{"compound": "alpha-quartz SiO2", "system": "arsenic–magnesium defect pair (AsSi–MgSi), charge 0, spin 1/2, about C1 symmetry, nucleus: O with 2 Si at 1.61 to 1.62 Å, 2.62 Å from the atom with the most spin", "method": "HSE06", "remark": "HSE06, which gave the structure, may spread the hole too far", "smallest-magnitude principal value of the ¹⁷O hyperfine tensor [MHz]": -4.56, "oxygen-17 hyperfine interaction tensor eigenvalue with the middle absolute value [MHz]": -4.81, "principal component of A(¹⁷O) with the largest absolute value [MHz]": -13.0, "core contribution to the ¹⁷O Fermi contact term [MHz]": 2.03}
{"compound": "monoclinic HfO2", "space_group": "#14", "system": "lanthanum–vacancy defect pair (LaHf–VO), charge -2, spin 1/2, on the O site with 3 Hf at a mean 2.08 Å, about C1 symmetry, nucleus: O with 3 Hf at 2.05 to 2.10 Å, 3.7 Å from the atom with the most spin", "method": "HSE06", "smallest-magnitude principal value of the ¹⁷O hyperfine tensor [MHz]": -16.6, "oxygen-17 hyperfine interaction tensor eigenvalue with the middle absolute value [MHz]": -17.1, "principal component of A(¹⁷O) with the largest absolute value [MHz]": -28.6, "core contribution to the ¹⁷O Fermi contact term [MHz]": 2.69}